Calculated properties

Formula, Symmetry, System, Functional, Result
AuBr₃K, "C2/m, monoclinic", "(100) surface plane, film thickness 16.2 Å", DFT (PBEsol), theoretical smallest valence-to-conduction band gap at the same k-point 0.455 eV
SnZr₄, "Imma, orthorhombic", "Y_Zr center (11-fold site), dopant: Y, 12.5%", r2SCAN+D3(BJ), N(E) within ~0.4 eV of EF 1.036 states/eV per atom